the reaction Rh(acac)(CO)2* → Rh(CH3C(O)CHC(CH2)O)(CO)2* + H* on Rh(111) precovered with 5.1 O per nm² (1.57 nm² cell, acac: acetylacetonate) was studied in r2SCAN+rVV10//rev-vdW-DF2 (remark: the same calculation in rev-vdW-DF2 missed its lab check on clean surfaces' barriers; the slab's lower magnetic state isn't used), where its activation barrier from the adsorbed reactant equals 0.37 eV, its energy of the transition state relative to the gas-phase reactant equals -2.84 eV and its energy of the transition state less that on the clean surface, both relative to the gas equals 0.78 eV.